Q: What does DFT (PBEsol) give for AgAl4Ge2Y in R-3m (remark: without LO-TO splitting)?
A: The highest Γ-point phonon frequency is 287 cm^-1.

Q: What does DFT (PBEsol) give for GaGe2Ir in Cmcm (remark: without LO-TO splitting)?
A: The highest Γ-point phonon frequency is 271 cm^-1.

Q: What does DFT (PBEsol) give for Ag3Au3In2 in P3m1 (remark: without LO-TO splitting)?
A: The highest Γ-point phonon frequency is 168 cm^-1.

Q: What does MEAM (force field) give for Ni3Pd in R-3m (remark: without LO-TO splitting)?
A: The highest Γ-point phonon frequency is 286 cm^-1.